Simulation summary

rev-vdW-DF2 gives CH3CC adsorbed on Hf/N-terminated HfN(100) a shortest C-Hf distance (adsorbate C, surface Hf) of 2.24 Å, a r$_{max}$(C–C), adsorbate-internal bonds of 1.49 Å and a length of the C–H bond in the adsorbed state of 1.10 Å.